First-principles data

Boltzmann equation in r2SCAN+U, with Ba's mass set to 87.6 run on BaCu2O3 (space group #65), temperature: 300, mass of: Ba, mass: 87.6 (remark: without scattering by spins) finished: b-axis κL at 300 K (r2SCAN+U, phonon BTE, one element's mass altered) = 7.79 W m⁻¹ K⁻¹, κL along c at 300 K (r2SCAN+U BTE, modified mass for one element) = 3.76 W m⁻¹ K⁻¹
Boltzmann equation in r2SCAN+U, with Sr's mass set to 24.3 run on SrV2O5 (space group #59), temperature: 300, mass of: Sr, mass: 24.3 (remark: without scattering by spins) finished: b-axis κL at 300 K (r2SCAN+U, phonon BTE, one element's mass altered) = 8.76 W m⁻¹ K⁻¹, κL along c at 300 K (r2SCAN+U BTE, modified mass for one element) = 4.87 W m⁻¹ K⁻¹
Boltzmann equation in r2SCAN+U, with Fe's mass set to 12 run on Na4Cu3FeO8 (space group #166), temperature: 300, mass of: Fe, mass: 12.0 (remark: without scattering by spins) finished: b-axis κL at 300 K (r2SCAN+U, phonon BTE, one element's mass altered) = 14.52 W m⁻¹ K⁻¹, κL along c at 300 K (r2SCAN+U BTE, modified mass for one element) = 9.06 W m⁻¹ K⁻¹
Boltzmann equation in r2SCAN+U, with Te's mass set to 179 run on GaCrTeO6 (space group P42nm), temperature: 300, mass of: Te, mass: 179.0 (remark: without scattering by spins) finished: b-axis κL at 300 K (r2SCAN+U, phonon BTE, one element's mass altered) = 23.64 W m⁻¹ K⁻¹, κL along c at 300 K (r2SCAN+U BTE, modified mass for one element) = 26.52 W m⁻¹ K⁻¹
Boltzmann equation in r2SCAN+U, with Hf's mass set to 91.2 run on CrHf2O6 (space group #2), temperature: 300, mass of: Hf, mass: 91.2 (remark: without scattering by spins) finished: b-axis κL at 300 K (r2SCAN+U, phonon BTE, one element's mass altered) = 11.32 W m⁻¹ K⁻¹, κL along c at 300 K (r2SCAN+U BTE, modified mass for one element) = 12.44 W m⁻¹ K⁻¹
Boltzmann equation in r2SCAN+U, with O's mass set to 39 run on K2NiO2 (space group #139), temperature: 300, grain: 20, mass of: O, mass: 39.0 (remark: without scattering by spins) finished: b-axis κL at 300 K (r2SCAN+U, phonon BTE, one element's mass altered) = 2.86 W m⁻¹ K⁻¹, κL along c at 300 K (r2SCAN+U BTE, modified mass for one element) = 3.43 W m⁻¹ K⁻¹, average lattice thermal conductivity for a grain size of 20 nm at 300 K (BTE, r2SCAN+U, atomic mass of one element changed) = 1.75 W m⁻¹ K⁻¹
Boltzmann equation in r2SCAN+U, with Bi's mass set to 45 run on R-phase BFO, temperature: 300, mass of: Bi, mass: 45.0 (remark: without scattering by spins) finished: b-axis κL at 300 K (r2SCAN+U, phonon BTE, one element's mass altered) = 4.31 W m⁻¹ K⁻¹, κL along c at 300 K (r2SCAN+U BTE, modified mass for one element) = 4.59 W m⁻¹ K⁻¹
Boltzmann equation in r2SCAN+U, with Zr's mass set to 47.9 run on ZrV2O4 (space group #65), temperature: 300, mass of: Zr, mass: 47.9 (remark: without scattering by spins) finished: b-axis κL at 300 K (r2SCAN+U, phonon BTE, one element's mass altered) = 12.17 W m⁻¹ K⁻¹, κL along c at 300 K (r2SCAN+U BTE, modified mass for one element) = 28.84 W m⁻¹ K⁻¹
Boltzmann equation in r2SCAN+U, with Na's mass set to 7 run on NaCrGe2O6 (space group C2/c), temperature: 300, mass of: Na, mass: 7.0 (remark: without scattering by spins) finished: b-axis κL at 300 K (r2SCAN+U, phonon BTE, one element's mass altered) = 5.41 W m⁻¹ K⁻¹, κL along c at 300 K (r2SCAN+U BTE, modified mass for one element) = 7.86 W m⁻¹ K⁻¹
Boltzmann equation in r2SCAN+U, with Fe's mass set to 180 run on MgFeGe2O6 (space group #15), temperature: 300, mass of: Fe, mass: 180.0 (remark: without scattering by spins) finished: b-axis κL at 300 K (r2SCAN+U, phonon BTE, one element's mass altered) = 6.17 W m⁻¹ K⁻¹, κL along c at 300 K (r2SCAN+U BTE, modified mass for one element) = 7.98 W m⁻¹ K⁻¹
Boltzmann equation in r2SCAN+U, with Sm's mass set to 40.1 run on Sm2NiPtO6 (space group #14), temperature: 300, grain: 50, mass of: Sm, mass: 40.1 (remark: without scattering by spins) finished: b-axis κL at 300 K (r2SCAN+U, phonon BTE, one element's mass altered) = 7.08 W m⁻¹ K⁻¹, κL along c at 300 K (r2SCAN+U BTE, modified mass for one element) = 6.26 W m⁻¹ K⁻¹, average lattice thermal conductivity for a grain size of 50 nm at 300 K (BTE, r2SCAN+U, atomic mass of one element changed) = 4.32 W m⁻¹ K⁻¹
Boltzmann equation in r2SCAN+U, with Dy's mass set to 40 run on dysprosium chromite (space group #62), temperature: 300, grain: 50, mass of: Dy, mass: 40.0 (remark: without scattering by spins) finished: b-axis κL at 300 K (r2SCAN+U, phonon BTE, one element's mass altered) = 12.61 W m⁻¹ K⁻¹, κL along c at 300 K (r2SCAN+U BTE, modified mass for one element) = 11.74 W m⁻¹ K⁻¹, average lattice thermal conductivity for a grain size of 50 nm at 300 K (BTE, r2SCAN+U, atomic mass of one element changed) = 6.84 W m⁻¹ K⁻¹